formula; space group; theory; result
trigonal ordered Hf₀.₅Ti₁.₅N; P3̄m1; r2SCAN; "V_zz(Hf) -6.06 ×10²¹ V/m²; EFG asymmetry parameter η at the Hf site 0.00; abs(C_Q) for Hf 494 MHz; highest ν_NQR(Hf) 106 MHz; V_zz(Ti) -0.85 ×10²¹ V/m²; EFG asymmetry parameter η at the Ti site 0.59"
monoclinic LaPtF₇ (lanthanum platinum fluoride); P2₁/c; r2SCAN; "V_zz(La) -9.54 ×10²¹ V/m²; EFG asymmetry parameter η at the La site 0.49; abs(C_Q) for La 47.5 MHz; highest ν_NQR(La) 9.93 MHz"
orthorhombic intermetallic Y₂MgCo₂; Cmmm; r2SCAN; "V_zz(Co) -2.87 ×10²¹ V/m²; EFG asymmetry parameter η at the Co site 0.91; abs(C_Q) for Co 29.1 MHz; highest ν_NQR(Co) 5.69 MHz"
NaLiCoBr4; I-4; r2SCAN+U+rVV10; "V_zz(Br) 16.1 ×10²¹ V/m²; EFG asymmetry parameter η at the Br site 0.35; abs(C_Q) for Br 120 MHz; highest ν_NQR(Br) 61.5 MHz"
hexagonal Sc₃RhIn₃Ge₂ (scandium rhodium indium germanide); P6̄2m; r2SCAN; "V_zz(Sc) -1.18 ×10²¹ V/m²; EFG asymmetry parameter η at the Sc site 0.76; abs(C_Q) for Sc 6.26 MHz; highest ν_NQR(Sc) 1.26 MHz; V_zz(Rh) 2.71 ×10²¹ V/m²; EFG asymmetry parameter η at the Rh site 0.00"
tetragonal ordered SrIn₀.₅Al₀.₅; P4/mmm; r2SCAN; "V_zz(Sr) -0.01 ×10²¹ V/m²; V_zz(In) -1.41 ×10²¹ V/m²; EFG asymmetry parameter η at the In site 0.00; abs(C_Q) for In 26.3 MHz; highest ν_NQR(In) 4.38 MHz; V_zz(Al) 0.21 ×10²¹ V/m²"
Mg2ICl3; P-3m1; r2SCAN+rVV10; "V_zz(I) 7.08 ×10²¹ V/m²; EFG asymmetry parameter η at the I site 0.00; abs(C_Q) for I 118 MHz; highest ν_NQR(I) 35.3 MHz; V_zz(Cl) -3.24 ×10²¹ V/m²; EFG asymmetry parameter η at the Cl site 0.69"
monoclinic Tl₂Mn₂CrS₆ (thallium manganese chromium sulfide); C2/m; r2SCAN; "V_zz(Cr) 0.82 ×10²¹ V/m²; EFG asymmetry parameter η at the Cr site 0.15; abs(C_Q) for Cr 2.96 MHz; highest ν_NQR(Cr) 1.49 MHz"
tetragonal Ag₂(SH)Cl; P4mm; r2SCAN+rVV10; "V_zz(Ag) -11.0 ×10²¹ V/m²; EFG asymmetry parameter η at the Ag site 0.89; V_zz(H) 2.24 ×10²¹ V/m²; EFG asymmetry parameter η at the H site 0.00; abs(C_Q) for H 0.155 MHz; highest ν_NQR(H) 0.116 MHz"
orthorhombic BaIn₂GaGe (barium indium gallium germanide); Imm2; r2SCAN; "V_zz(Ba) -2.39 ×10²¹ V/m²; EFG asymmetry parameter η at the Ba site 0.80; abs(C_Q) for Ba 13.6 MHz; highest ν_NQR(Ba) 7.52 MHz; V_zz(Ga) -5.02 ×10²¹ V/m²; EFG asymmetry parameter η at the Ga site 0.92"
GeNbTe6; C2/m; r2SCAN+rVV10; "V_zz(Ge) -11.3 ×10²¹ V/m²; EFG asymmetry parameter η at the Ge site 0.14; abs(C_Q) for Ge 53.5 MHz; highest ν_NQR(Ge) 8.90 MHz; V_zz(Nb) -6.69 ×10²¹ V/m²; EFG asymmetry parameter η at the Nb site 0.53"
orthorhombic intermetallic Ti₆Mn₅Fe; Immm; r2SCAN; "V_zz(Fe) -0.13 ×10²¹ V/m²; EFG asymmetry parameter η at the Fe site 0.16"
tetragonal Sr₄AsSe₂Cl; I4/mmm; r2SCAN+rVV10; "V_zz(As) -3.84 ×10²¹ V/m²; EFG asymmetry parameter η at the As site 0.00; abs(C_Q) for As 28.9 MHz; highest ν_NQR(As) 14.5 MHz; V_zz(Se) 1.20 ×10²¹ V/m²; EFG asymmetry parameter η at the Se site 0.00"
triclinic (H₃O)(HF)₃F; P1̄; r2SCAN+rVV10; "V_zz(O) -13.7 ×10²¹ V/m²; EFG asymmetry parameter η at the O site 0.11; abs(C_Q) for O 8.46 MHz; highest ν_NQR(O) 2.53 MHz"
triclinic CuRe₂O₈ (copper rhenium oxide); P1̄; r2SCAN+U+rVV10; "V_zz(Cu) -22.8 ×10²¹ V/m²; EFG asymmetry parameter η at the Cu site 0.03; abs(C_Q) for Cu 121 MHz; highest ν_NQR(Cu) 60.6 MHz; V_zz(Re) -3.57 ×10²¹ V/m²; EFG asymmetry parameter η at the Re site 0.79"
cubic Cs₂NaTlBr₆ (cesium sodium thallium bromide); Fm3̄m; r2SCAN+rVV10; "V_zz(Cs) 0.00 ×10²¹ V/m²; V_zz(Na) 0.00 ×10²¹ V/m²; V_zz(Tl) 0.00 ×10²¹ V/m²; V_zz(Br) 28.9 ×10²¹ V/m²; EFG asymmetry parameter η at the Br site 0.00; abs(C_Q) for Br 216 MHz"
tetragonal Y₂IrCuC (yttrium iridium copper carbide); P4/mmm; r2SCAN; "V_zz(Y) -14.8 ×10²¹ V/m²; EFG asymmetry parameter η at the Y site 0.58; V_zz(Cu) -0.84 ×10²¹ V/m²; EFG asymmetry parameter η at the Cu site 0.00; abs(C_Q) for Cu 4.47 MHz; highest ν_NQR(Cu) 2.24 MHz"
monoclinic intermetallic Mg₄IrBi; C2/c; r2SCAN; "V_zz(Bi) 5.34 ×10²¹ V/m²; EFG asymmetry parameter η at the Bi site 0.41; abs(C_Q) for Bi 54.4 MHz; highest ν_NQR(Bi) 8.95 MHz"
KLiBi2F8; P-1; r2SCAN; "V_zz(K) 1.11 ×10²¹ V/m²; EFG asymmetry parameter η at the K site 0.73; abs(C_Q) for K 1.62 MHz; highest ν_NQR(K) 0.881 MHz; V_zz(Li) -0.33 ×10²¹ V/m²; EFG asymmetry parameter η at the Li site 0.18"
rhombohedral AgNbBr₆ (silver niobium bromide); R3̄; r2SCAN+rVV10; "V_zz(Ag) -0.41 ×10²¹ V/m²; EFG asymmetry parameter η at the Ag site 0.00; V_zz(Nb) 0.53 ×10²¹ V/m²; EFG asymmetry parameter η at the Nb site 0.00; abs(C_Q) for Nb 4.10 MHz; highest ν_NQR(Nb) 0.684 MHz"
orthorhombic intermetallic MgCu₂Ga₃; Immm; r2SCAN; "V_zz(Mg) 1.09 ×10²¹ V/m²; EFG asymmetry parameter η at the Mg site 0.05; abs(C_Q) for Mg 5.25 MHz; highest ν_NQR(Mg) 1.57 MHz"
Sc6Ru5As; Immm; r2SCAN; "V_zz(As) -1.09 ×10²¹ V/m²; EFG asymmetry parameter η at the As site 0.24; abs(C_Q) for As 8.22 MHz; highest ν_NQR(As) 4.15 MHz"
monoclinic K₂Tl₃InBr₆ (potassium thallium indium bromide); C2/m; r2SCAN+rVV10; "V_zz(K) -0.063 ×10²¹ V/m²; EFG asymmetry parameter η at the K site 0.58; abs(C_Q) for K 0.092 MHz; highest ν_NQR(K) 0.049 MHz; V_zz(In) 0.40 ×10²¹ V/m²; EFG asymmetry parameter η at the In site 0.43"
PbCrIO6; P312; r2SCAN; "V_zz(I) 3.70 ×10²¹ V/m²; EFG asymmetry parameter η at the I site 0.10; abs(C_Q) for I 61.6 MHz; highest ν_NQR(I) 18.4 MHz; V_zz(O) 13.2 ×10²¹ V/m²; EFG asymmetry parameter η at the O site 0.48"